Calculated properties

According to isotropic Eliashberg theory in r2SCAN, GaTi$_3$N (Cmcm, orthorhombic) has an isotropic Eliashberg T$_c$ (r2SCAN, SOC-corrected where applicable) of 0.3 K.

At the isotropic Eliashberg theory in r2SCAN level, Sc$_3$GeSe$_2$ (Immm, orthorhombic) shows an isotropic Eliashberg T$_c$ (r2SCAN, SOC-corrected where applicable) of 0.0 K.

At the isotropic Eliashberg theory in r2SCAN level, Ni7InAs2 (I4/mmm) shows an isotropic Eliashberg T$_c$ (r2SCAN, SOC-corrected where applicable) of 0.0 K.

According to isotropic Eliashberg theory in r2SCAN, Zn$_7$Mo (Fm$\bar{3}$m, cubic) has an isotropic Eliashberg T$_c$ (r2SCAN, SOC-corrected where applicable) of 0.0 K.

According to isotropic Eliashberg theory in r2SCAN, ZnSc6S4 (Cmcm) has an isotropic Eliashberg T$_c$ (r2SCAN, SOC-corrected where applicable) of 0.4 K.

According to isotropic Eliashberg theory in r2SCAN, NaCl-type InAs has an isotropic Eliashberg T$_c$ (r2SCAN, SOC-corrected where applicable) of 8.2 K.

At the isotropic Eliashberg theory in r2SCAN level, GaV$_3$C (Cmcm, orthorhombic) shows an isotropic Eliashberg T$_c$ (r2SCAN, SOC-corrected where applicable) of 1.8 K.

According to isotropic Eliashberg theory in r2SCAN, 312 MAX phase Ti$_3$GeC$_2$ has an isotropic Eliashberg T$_c$ (r2SCAN, SOC-corrected where applicable) of 0.0 K.

According to isotropic Eliashberg theory in r2SCAN, PdAsSe (P2$_1$3, cubic) has an isotropic Eliashberg T$_c$ (r2SCAN, SOC-corrected where applicable) of 1.4 K.

According to isotropic Eliashberg theory in r2SCAN, Li2BaMg10 (Fmmm) has an isotropic Eliashberg T$_c$ (r2SCAN, SOC-corrected where applicable) of 0.2 K.

According to isotropic Eliashberg theory in r2SCAN, Zr$_2$As$_3$Se (P4mm, tetragonal) has an isotropic Eliashberg T$_c$ (r2SCAN, SOC-corrected where applicable) of 0.0 K.

At the isotropic Eliashberg theory in r2SCAN level, Al$_2$CuSe$_4$ (I$\bar{4}$2m, tetragonal) shows an isotropic Eliashberg T$_c$ (r2SCAN, SOC-corrected where applicable) of 0.0 K.

At the isotropic Eliashberg theory in r2SCAN level, GaBa$_2$ (I4/mmm, tetragonal) shows an isotropic Eliashberg T$_c$ (r2SCAN, SOC-corrected where applicable) of 0.2 K.

According to isotropic Eliashberg theory in r2SCAN, Al$_3$Mg$_4$ (P6/mmm, hexagonal) has an isotropic Eliashberg T$_c$ (r2SCAN, SOC-corrected where applicable) of 1.7 K.

At the isotropic Eliashberg theory in r2SCAN level, rock salt TiN shows an isotropic Eliashberg T$_c$ (r2SCAN, SOC-corrected where applicable) of 11.6 K.

According to isotropic Eliashberg theory in r2SCAN, CuNi$_2$Sc$_2$ (Immm, orthorhombic) has an isotropic Eliashberg T$_c$ (r2SCAN, SOC-corrected where applicable) of 0.0 K.

According to isotropic Eliashberg theory in r2SCAN, Li5Ca3Ag2 (P4/mbm) has an isotropic Eliashberg T$_c$ (r2SCAN, SOC-corrected where applicable) of 0.0 K.

At the isotropic Eliashberg theory in r2SCAN level, tetragonal CuZr$_2$ shows an isotropic Eliashberg T$_c$ (r2SCAN, SOC-corrected where applicable) of 0.6 K.

According to isotropic Eliashberg theory in r2SCAN, Ag$_8$Na$_3$Rb (R3m, rhombohedral) has an isotropic Eliashberg T$_c$ (r2SCAN, SOC-corrected where applicable) of 0.0 K.

At the isotropic Eliashberg theory in r2SCAN level, Ga$_2$Zr$_2$Mg (P4/mbm, tetragonal) shows an isotropic Eliashberg T$_c$ (r2SCAN, SOC-corrected where applicable) of 0.0 K.

According to isotropic Eliashberg theory in r2SCAN, trigonal SrGe$_2$ has an isotropic Eliashberg T$_c$ (r2SCAN, SOC-corrected where applicable) of 0.0 K.

At the isotropic Eliashberg theory in r2SCAN level, NbZrB$_4$ (P6/mmm, hexagonal) shows an isotropic Eliashberg T$_c$ (r2SCAN, SOC-corrected where applicable) of 0.4 K.

At the isotropic Eliashberg theory in r2SCAN level, inverse perovskite InLa$_3$O shows an isotropic Eliashberg T$_c$ (r2SCAN, SOC-corrected where applicable) of 0.0 K.

At the isotropic Eliashberg theory in r2SCAN level, InY$_3$N$_2$ (P6$_3$/mmc, hexagonal) shows an isotropic Eliashberg T$_c$ (r2SCAN, SOC-corrected where applicable) of 1.3 K.